Computed values

Cu3Au-type Ag3Au / r²SCAN / lowest Γ-point phonon frequency excluding acoustic modes (imaginary reported as negative) 96.46 cm-1
Ca3ZnO4 in R-3m / MACE-MPA-0 (machine-learned potential) / VRH shear modulus G 44.70 GPa / isotropic Young's modulus in the Voigt–Reuss–Hill (VRH) scheme 119.0 GPa / total energy with respect to the Imm2 structure -51.66 meV per atom / ν (Hill average) 0.331 / longitudinal sound speed in the polycrystalline material 6.663 km s⁻¹ / transverse elastic wave velocity in the polycrystal 3.353 km s⁻¹